DFT-LDA gives B$_4$P$_3$As (R3m, no. 160) (remark: without LO-TO splitting) a highest phonon wavenumber at q = 0 (without LO–TO splitting) of 817 cm^-1. LAK gives Ta$_2$Mn (I4/mmm, no. 139) a V/N of 16.2 Å³ per atom.